Computed values

Calculations on a free-standing (100) film of 6 cation layers cut from cubic (Fm-3m) HfO2 (with 2 H2O taken up on each face per 25 Å² cell) with LDA on r2SCAN+rVV10 geometries (remark: not checked against measurements; the film left that phase as it relaxed, and what it became depends on the search; sensitive to the arrangement of H) yield a magnitude of the vacuum-level step across the film of 1.15 eV.
With r2SCAN on r2SCAN+rVV10 geometries, we obtain for an unsupported 6-cation-layer Hf0.5Zr0.5O2 (010) slab cleaved from the centrosymmetric orthorhombic Pbcn phase (indexed using lattice parameters 4.9, 5.7 and 5.2 Å, alternating planes of hafnium and zirconium, uptake of 1 H2O per 26 Å² cell on each face) (remark: not checked against measurements; it may have no barrier to the lower form; sensitive to the arrangement of H; only metastable) a magnitude of the vacuum-level step across the film of 0.53 eV.